Computed values

At the r2SCAN+rVV10 level, the etch step (*Si)SiCl3 + H2O(g) → *SiH + SiCl3(OH)(g) (H2O breaking the last Si-Si back bond) on (111)-oriented silicon in which every top surface atom carries one H atom (periodic slab with a lateral area of 1.15 nm²) (remark: its k-points omit Γ, so the gap may be too wide) shows an E<sub>HOMO</sub> − E<sub>vac</sub> of the slab before reaction of -5.36 eV, an E<sub>LUMO</sub> (slab, before reaction, vs. vacuum) of -3.93 eV and a top of the slab's occupied states relative to vacuum at the end of the step, with any evolved gas removed of -5.05 eV. At the r2SCAN+rVV10 level, the etch step (*O)3SiCl + HCl(g) + H2O(g) → (*O)2SiCl2 + *OH + H2O(g) (HCl breaking the Si-O back bond, with H2O as the proton's relay) on amorphous SiO<sub>2</sub> surface with a coverage of 4.1 OH/nm² (initial coordination shell of the reacting Si: 3 O at 1.60, 1.62 and 1.64 Å plus 1 Cl at 2.04 Å, scissile bond 1.64 Å, supercell area 1.45 nm²) (remark: one patch of a glass that a learned potential made; one site of one small amorphous model; the reference surface relaxed to a lower form; the surface is metastable, as it has a lower form) shows a top of the slab's occupied states relative to vacuum at the end of the step, with any evolved gas removed of -8.29 eV, a lowest unoccupied energy level of the slab relative to vacuum after the reaction step and removal of any gaseous product of -2.09 eV and a change in supercell dipole along the outward surface normal, from the pre-reaction surface to the post-reaction surface free of gaseous products of -0.04 e Å. According to r2SCAN+rVV10, the etch step (*N)2(*NH)Si(OCH3) + HF(g) → (*N)2SiF(OCH3)···*NH2 (HF adding across the Si-N back bond (to *NH)) on β-Si<sub>3</sub>N<sub>4</sub>(0001) (NH<sub>2</sub>: 6.0 nm⁻², NH: 6.0 nm⁻²) (periodic slab with a lateral area of 1.50 nm²) has an E<sub>HOMO</sub> − E<sub>vac</sub> of the slab before reaction of -4.30 eV, an E<sub>LUMO</sub> (slab, before reaction, vs. vacuum) of -0.53 eV and a Δμ<sub>⊥</sub> per cell (initial surface → TS, outward positive) of -0.20 e Å.